compound & space group & case & method & remark & result \\
\hline
gaseous OsO⁻ & - & quartet, anion of: osmium monoxide & B2GP-PLYP-D3(BJ)//ωB97X-D3(BJ) & the doublet is spin-contaminated, so the true gap may differ much & E_elec(S = 1/2) − E_elec(S = 3/2) 0.51 eV \\
amorphous SiO2 with a surface OH density of 4.1 nm⁻² & - & etch step (*O)3SiF + Cl2(g) → (*O)2SiClF + *OCl (Cl2 breaking the Si-O back bond), attack on the 1.63 Å bond of the Si with pre-reaction bonds to F (1.58 Å) and O (1.60, 1.61, 1.63 Å), in a cell of 1.45 nm² & transition-state theory on HSE06-D3(BJ)//r²SCAN+rVV10 with a ωB97M-V cluster correction & r2SCAN+rVV10 missed its lab check on barriers; a lower path may exist; one patch of a glass that a learned potential made; one site of one small amorphous model; the reference surface relaxed to a lower form; the surface is metastable, as it has a lower form & base-10 logarithm of the reaction rate in s⁻¹ per unoccupied site, starting from the gaseous reactant at 1 Torr and 25 °C -55.3; base-10 logarithm of the reaction rate in s⁻¹ per unoccupied site, starting from the gaseous reactant at 1 Torr and 250 °C -30.5; base-10 logarithm of the reaction rate in s⁻¹ per unoccupied site, starting from the gaseous reactant at 1 Torr and 600 °C -17.1; log10 of the rate constant in s⁻¹ for passage from the adsorbed state through the TS at 25 °C -52.4; log10 of the rate constant in s⁻¹ for passage from the adsorbed state through the TS at 250 °C -24.7; log10 of the rate constant in s⁻¹ for passage from the adsorbed state through the TS at 600 °C -9.9 \\
gas-phase protolysis Ru(dmpd)2 + HCl → Ru(dmpd)Cl + Hdmpd & - & Hdmpd: 2,4-dimethyl-1,3-pentadiene, dmpd: 2,4-dimethylpentadienyl & PW6B95-D3(BJ)//ωB97X-D3(BJ) & the same calculation in ωB97M-V missed its lab check on activation energies & H(TS) − ΣH(isolated starting reactants) at 298 K for step 1 of 2 on the singlet path 27.7 kJ/mol \\
a-InGaZnO4 (cooling rate 270 K/ps) & - & O atom (bonded to 2 In and 1 Zn at 1.95 to 2.11 Å), undefected host, quenched structure no. 5 & r²SCAN with semicore states & such values missed their lab check; a learned potential made the glass & oxygen-17 quadrupolar coupling C_Q 4.81 MHz \\
wurtzite AlN with Zn on 8.33% of the cation sites and Hf on 8.33% of the cation sites & - & (0001) film at +1% biaxial strain, one quasi-random Al40Zn4Hf4N48 cell & r²SCAN+rVV10 & - & mean Bader net atomic charge on aluminum 2.50 e; mean Bader net atomic charge on zinc 1.09 e; mean Bader net atomic charge on hafnium 2.34 e; mean Bader net atomic charge on nitrogen -2.37 e \\
N on O's site in amorphous Ga2O3 & - & at an O site originally bonded to Ga at 1.86 Å, Ga at 1.89 Å, Ga at 1.96 Å & HSE06 (relaxed in HSE06) & a learned potential made the glass; not checked against measurements, and a related check on crystals missed; the RPA puts such levels lower in energy; one site in one model & (+/-) CTL below the CBM 1.80 eV \\
amorphous In-Ga-Zn-O (In:Ga:Zn = 1:3:6) & - & O atom (neighbours Zn at 1.91 Å (which has 3 O), Ga at 1.93 Å (4 O), Zn at 1.99 Å (4 O), Zn at 2.17 Å (4 O); 2.67 Å from the defect) at an O vacancy (charge 0; the missing O was bonded to 1 Ga and 3 Zn; nearest metals Zn at 1.5 Å, Ga at 1.5 Å, Zn at 2.0 Å, Zn at 2.3 Å and Zn at 3.4 Å) & LAK with a full core hole on r²SCAN geometries & such values missed their lab check; a learned potential made the glass & O K-edge XAS onset shift vs. the same atom in the defect-free structure -0.22 eV; shift of the intensity-weighted mean energy of the O K-edge absorption vs. the same atom with the defect absent -0.11 eV \\
4H-silicon carbide & #186 & platinum on the carbon site, 4H phase at 300 K, k-type C position, uncharged, defect conc. 1E20/cm3, relaxation-time approx. & HSE06 (partly with r²SCAN force constants) + T-matrix and Boltzmann transport & the same calculation in r2SCAN missed its lab check; from a small supercell, whose images affect the defect strongly & 50% accumulation frequency of the lattice thermal conductivity 5.3 THz; phonon mean free path Λ corresponding to a normalized cumulative thermal conductivity of 50% 91 nm \\
fourth transition state in the aqueous cleavage of the Si-Si bond of SiF3-Si(SiH3)3 (a cluster model of silicon) by OH⁻ & - & 3 further explicit waters, etchant at 1 mol/L, associative path; at this point: H transfer & B3LYP-D4/C-PCM & - & Si-Si bond distance (bond to the leaving group) 4.566 Å; magnitude of the imaginary frequency ν‡ 870 1/cm \\
amorphous HfO2 with 6.7 OH/nm² & - & reaction C3H9OSi* + H* → C3H10OSi at a full inhibitor layer of hexamethyldisilazane (bound by SiMe3(NHSiMe3) + H* → SiC3H9* + SiC3H11N; 2.5 per nm²), 1.19 nm² supercell & optB88-vdW//r²SCAN+rVV10 & r2SCAN+rVV10 missed its lab check on layers' densities and losses; one patch of a glass that a learned potential made & barrier height 0.74 eV; energy change of reaction, with the products still adsorbed 0.72 eV; reaction energy with products at infinite separation 2.25 eV; reaction energy for desorption of the gaseous product 1.53 eV \\
[MoO3(C2O4)]²⁻ in aqueous solution & - & distorted trigonal bipyramidal, singlet, ligand bound by 2 carboxyl O; ligand, in any protonation state: oxalate & B3LYP-D4/C-PCM with no outer waters & - & shortest molybdenum–carboxyl oxygen bond length 2.102 Å; length of the longest molybdenum–carboxyl oxygen bond 2.246 Å; shortest bond length from Mo to oxo 1.735 Å; longest bond length from Mo to oxo 1.742 Å \\
thermal atomic layer deposition of iridium on the Ir(111) surface from CpIr(η4-C4H6) followed by O3 & - & doses: 10 Pa for 2 s then 100 Pa for 10 s, with 5 s purges & a mean-field microkinetic model on rev-vdW-DF2 (worse than guessing on published processes) & this model missed its lab check; the model has no sink for the precursor's carbon, so any that stays limits growth; no sign that the precursor is stable; saturation is unsure, as dense layers rebuild the surface; rests on which adsorbates are assumed to crowd each other; the precursor may go on decomposing, so the real window may end far lower; the film may be impure & upper temperature limit of the ALD window (scanned from 50 to 400 °C) 400 °C \\
interstitially incorporated O2 molecule in amorphous gallium-zinc oxide (Ga:Zn molar ratio of 1:1) & - & at a void-edge site hosting molecular O2 (S = 1) at q = 0, one O coordinated to Zn at 2.39 Å and the other to no metal & HSE06 & a learned potential made the glass; not checked against measurements, and a related check on crystals missed; one site in one model & (0/2-) CTL below the CBM 1.10 eV; (0/-) CTL below the CBM 0.98 eV; (-/2-) CTL below the CBM 1.21 eV \\
amorphous In-Ga-Zn oxide (In:Ga:Zn = 1:2:1) & - & Zn atom (bonded to 4 O at 1.93 to 2.10 Å), defect-free, quenched sample 2 & r²SCAN with semicore states & such values missed their lab check; a learned potential made the glass; the sign means little, as η is near 1 & ⁶⁷Zn quadrupolar coupling constant C_Q 10.5 MHz \\
Re & P63/mmc & dissolved Ta & optB86b-vdW on r²SCAN geometries & the same calculation in r2SCAN missed its lab check on differences between solutes & equilibrium E_a for diffusion via vacancies, from the ground-state site 4.79 eV \\
gas-phase dissociative ionization e⁻ + NEt3 → CH3CH2N(CH2)CH2CH3 + CH3⁺ + 2 e⁻ & - & parent molecule: triethylamine & PBE0-D3(BJ)//ωB97X-D3(BJ) & - & reaction threshold energy from thermochemistry at 0 K 13.24 eV \\